First-principles data

Task: estimate the DFT (r2SCAN) result for a (01-12)-oriented Li3In2 surface [R-3m] (terminated by Li over Li and In and, on the other side, terminated by Li over In).
Answer: averaged surface energy E_surf 0.69 J/m^2 and average isotropic surface stress (positive = tensile) 0.2 N/m

Task: estimate the DFT (r2SCAN) result for the (0001) surface of Ni5P2 [P63cm] (ending in 3 Ni over Ni and, on the other side, ending in 3 Ni over 2 P).
Answer: averaged surface energy E_surf 1.55 J/m^2 and average isotropic surface stress (positive = tensile) 1.4 N/m

Task: estimate the DFT (r2SCAN) result for the (0001) surface of Sc4AgGaAl2 [R-3m] (ending in Ag over Sc and, on the other side, ending in Sc over Al).
Answer: averaged surface energy E_surf 1.38 J/m^2 and average isotropic surface stress (positive = tensile) 0.4 N/m

Q: What does DFT (r2SCAN) give for a (1 0 0)-oriented InIrO4 surface [P21/c] (terminated by O over Ir and, on the other side, terminated by O over In)?
A: The averaged surface energy E_surf is 1.89 J/m^2 and the average isotropic surface stress (positive = tensile) is 2.5 N/m.

Q: What does DFT (r2SCAN) give for a (1 0 0)-oriented AgSbSe2F6 surface [C2/c] (terminated by AgF2 over F and, on the other side, terminated by Se over F)?
A: The averaged surface energy E_surf is 0.10 J/m^2 and the average isotropic surface stress (positive = tensile) is 0.1 N/m.

Q: What does r²SCAN+rVV10 give for the (001) surface of AgCuZnGeTe4 [I-4] (ending in AgCu over 2 Te and, on the other side, ending in 2 Te over ZnGe)?
A: The averaged surface energy E_surf is 0.60 J/m^2 and the average isotropic surface stress (positive = tensile) is 0.2 N/m.

Q: What does DFT (r2SCAN) give for a (0 1 1)-oriented Ca2AuZn surface [Amm2] (terminated by Ca over Au and, on the other side, terminated by Ca over Zn)?
A: The averaged surface energy E_surf is 0.78 J/m^2 and the average isotropic surface stress (positive = tensile) is 0.7 N/m.

Q: What does DFT (r2SCAN) give for a (0 0 1)-oriented Sc4Ni3Zn surface [P4/mmm] (terminated by 2 Sc over 2 Ni and, on the other side, terminated by NiZn over 2 Sc)?
A: The averaged surface energy E_surf is 1.63 J/m^2 and the average isotropic surface stress (positive = tensile) is 1.4 N/m.

Q: What does DFT (r2SCAN) give for a (1 0 0)-oriented Ta3Ru5B2 surface [P4/mbm] (terminated by Ta over Ru and, on the other side, terminated by B over Ru)?
A: The averaged surface energy E_surf is 3.12 J/m^2 and the average isotropic surface stress (positive = tensile) is 1.9 N/m.

Q: What does DFT (r2SCAN) give for the (100) surface of Fe5Al4Si [P4/mmm] (ending in Al4Si over 5 Fe and, on the other side, ending in 5 Fe over Al4Si)?
A: The averaged surface energy E_surf is 2.46 J/m^2 and the average isotropic surface stress (positive = tensile) is 1.0 N/m.

Task: estimate the DFT (r2SCAN) result for a (0 0 1)-oriented Sc6InS3 surface [P21/m] (terminated by In over Sc and, on the other side, terminated by Sc over S).
Answer: averaged surface energy E_surf 1.16 J/m^2 and average isotropic surface stress (positive = tensile) 0.5 N/m

Task: estimate the DFT (r2SCAN) result for the (110) surface of Ba4HfTi3O12 [I4mm] (ending in half a plane of O over Ba2Ti2O2 and, on the other side, ending in half a plane of O over Ba2HfTiO2).
Answer: averaged surface energy E_surf 1.35 J/m^2, filled surface-state level above E_v 0.67 eV and average isotropic surface stress (positive = tensile) 0.3 N/m

Q: What does DFT (r2SCAN) give for a (1 0 0)-oriented Nb5MoSn2 surface [P-4m2] (terminated by Nb2Sn over Nb and, on the other side, terminated by Nb over NbMoSn)?
A: The averaged surface energy E_surf is 2.21 J/m^2 and the average isotropic surface stress (positive = tensile) is 2.6 N/m.

Q: What does DFT (r2SCAN) give for a (1 0 1)-oriented YCoC surface [P42/mmc] (terminated by Co over Y and, on the other side, terminated by Y over CoC2)?
A: The averaged surface energy E_surf is 1.92 J/m^2 and the average isotropic surface stress (positive = tensile) is 1.2 N/m.

Task: estimate the DFT (r2SCAN) result for a (1 1 0)-oriented CuInSeS surface [Cc] (terminated by Cu over S and, on the other side, terminated by Se over In).
Answer: averaged surface energy E_surf 0.45 J/m^2 and average isotropic surface stress (positive = tensile) 0.0 N/m

Q: What does DFT (r2SCAN) give for the (111) surface of TaRuAs [F-43m] (ending in As over Ru and, on the other side, ending in Ta over Ru)?
A: The averaged surface energy E_surf is 2.11 J/m^2 and the average isotropic surface stress (positive = tensile) is 0.7 N/m.

Task: estimate the DFT (r2SCAN) result for a (10-11)-oriented Ba6NiPd surface [P-31c] (terminated by Ba over Ba and Pd and, on the other side, terminated by Ba over Ba and Ba).
Answer: averaged surface energy E_surf 0.43 J/m^2 and average isotropic surface stress (positive = tensile) 0.1 N/m

Task: estimate the DFT (r2SCAN) result for a (1 1 0)-oriented MgCdZn2O4 surface [I-42m] (terminated by MgCdO2 over O and, on the other side, terminated by O over 2 Zn).
Answer: averaged surface energy E_surf 1.16 J/m^2 and average isotropic surface stress (positive = tensile) -0.6 N/m

Task: estimate the DFT (r2SCAN) result for a (0001)-oriented MnNi4Ga3 surface [R-3m] (terminated by half a plane of Ni over Ga).
Answer: averaged surface energy E_surf 1.53 J/m^2 and average isotropic surface stress (positive = tensile) 2.3 N/m

Q: What does r²SCAN+rVV10 give for a (1 0 1)-oriented surface of copper germanium telluride (Cu2GeTe3) [Imm2] (terminated by 2 Cu over Ge and, on the other side, terminated by 2 Te over Te)?
A: The averaged surface energy E_surf is 0.44 J/m^2 and the average isotropic surface stress (positive = tensile) is 0.3 N/m.

Task: estimate the DFT (r2SCAN) result for a (1 0 0)-oriented La2Pd3AlSi4 surface [P-4m2] (terminated by LaPd2Si2 over LaPdAlSi2 and, on the other side, terminated by LaPdAlSi2 over LaPd2Si2).
Answer: averaged surface energy E_surf 1.28 J/m^2 and average isotropic surface stress (positive = tensile) 2.4 N/m

Q: What does DFT (r2SCAN) give for a (1 0 0)-oriented ZrFeP surface [Pnma] (terminated by Fe over P and, on the other side, terminated by Zr over Zr)?
A: The averaged surface energy E_surf is 2.28 J/m^2 and the average isotropic surface stress (positive = tensile) is 2.0 N/m.

Task: estimate the DFT (r2SCAN) result for a (10-11)-oriented SrPtSbO6 surface [P312] (terminated by O over O and Pt and, on the other side, terminated by O over O and Sb).
Answer: averaged surface energy E_surf 0.93 J/m^2 and average isotropic surface stress (positive = tensile) 0.4 N/m

Task: estimate the DFT (r2SCAN) result for a (1 1 1)-oriented MgPdAgGa surface [F-43m] (terminated by Ag over Ga and, on the other side, terminated by Mg over Pd).
Answer: averaged surface energy E_surf 1.09 J/m^2 and average isotropic surface stress (positive = tensile) 2.4 N/m

Q: What does DFT (r2SCAN) give for a (1 0 0)-oriented L12 YPd3 surface [Pm-3m] (terminated by YPd over 2 Pd and, on the other side, terminated by 2 Pd over YPd)?
A: The averaged surface energy E_surf is 1.68 J/m^2 and the average isotropic surface stress (positive = tensile) is 1.5 N/m.

Q: What does DFT (r2SCAN) give for a (0001)-oriented ZrPt3Al2 surface [P63/mmc] (terminated by Pt over Al and, on the other side, terminated by Al over Pt)?
A: The averaged surface energy E_surf is 1.91 J/m^2 and the average isotropic surface stress (positive = tensile) is 2.0 N/m.

Task: estimate the DFT (r2SCAN) result for a (1 0 0)-oriented Sr6TaO8 surface [Fm-3m] (terminated by O over Sr4O2 and, on the other side, terminated by Sr2TaO4 over O).
Answer: averaged surface energy E_surf 0.55 J/m^2 and average isotropic surface stress (positive = tensile) 2.3 N/m

Task: estimate the DFT (r2SCAN) result for a (1 1 1)-oriented LiMg2Tl surface [Fm-3m] (terminated by Li over Mg and, on the other side, terminated by Mg over Tl).
Answer: averaged surface energy E_surf 0.60 J/m^2 and average isotropic surface stress (positive = tensile) 0.7 N/m

Q: What does DFT (r2SCAN) give for a (1 1 0)-oriented CuMnHfSe4 surface [Imma] (terminated by MnHfSe3.5 (out of MnHfSe4) over Cu and, on the other side, terminated by 0.5 Se (out of MnHfSe4) over Cu)?
A: The averaged surface energy E_surf is 0.59 J/m^2 and the average isotropic surface stress (positive = tensile) is 0.7 N/m.

Q: What does DFT (r2SCAN) give for the (110) surface of YB12 [Fm-3m] (ending in 5 B over 5 B and, on the other side, ending in YB2 over 5 B)?
A: The averaged surface energy E_surf is 2.98 J/m^2 and the average isotropic surface stress (positive = tensile) is 1.9 N/m.

Task: estimate the r²SCAN+U result for a (1 0 0)-oriented BaCoF4 surface [Cc] (terminated by BaCoF4 over BaCoF4).
Answer: averaged surface energy E_surf 0.55 J/m^2, unoccupied surface-state position below the conduction band edge 0.27 eV and average isotropic surface stress (positive = tensile) 0.9 N/m

Task: estimate the DFT (r2SCAN) result for a (1 1 0)-oriented surface of potassium dodecafluoro-closo-dodecaborate (K2B12F12) [C2/c] (terminated by 2 F (out of 3 F) over half a plane of K, F (out of 3 F) and 2 B).
Answer: averaged surface energy E_surf 0.15 J/m^2, filled surface-state level above E_v 0.30 eV and average isotropic surface stress (positive = tensile) -0.2 N/m